First-principles data

formula  space group  system  functional  remark  result
cobalt aluminide  R-3m  +1% biaxial strain in the (0001) plane  GGA-PBE  doubtful  mean density of states in a window of roughly ±0.2 eV centred on EF 0.861 states/eV per atom
InNbS3  -  2D sheet  GGA-PBE  doubtful  mean density of states in a window of roughly ±0.2 eV centred on EF 0.368 states/eV per atom
CdSn2MgO4  Pmm2  at 6 GPa  LDA  -  mean density of states in a window of roughly ±0.2 eV centred on EF 0.113 states/eV per atom
Mn6ZnSnC2  P4/mmm  +1.2% uniaxial strain along [100]  GGA-PBEsol  -  mean density of states in a window of roughly ±0.2 eV centred on EF 0.801 states/eV per atom; spin polarization near EF -36.89 %; maximum atom-resolved spin moment 1.660 Bohr magnetons; E_strained − E_unstrained 1.931 meV atom⁻¹; axial stress under uniaxial loading (tensile positive) 4.483 GPa
Sr2NbSnO6  P4/mmm  -  PBE+U  -  mean density of states in a window of roughly ±0.2 eV centred on EF 0.338 states/eV per atom
TaNbN2  Pmm2  +3% shear strain between [100] and [001]  r²SCAN  -  mean density of states in a window of roughly ±0.2 eV centred on EF 0.045 states/eV per atom
MnFePtNi  Pmmm  +0.8% uniaxial strain along [100]  WC  -  mean density of states in a window of roughly ±0.2 eV centred on EF 1.152 states/eV per atom; spin polarization near EF -30.15 %; maximum atom-resolved spin moment 3.254 Bohr magnetons
AuCuSn8  C222  -2% uniaxial strain along [100]  GGA-PBEsol  doubtful  mean density of states in a window of roughly ±0.2 eV centred on EF 0.434 states/eV per atom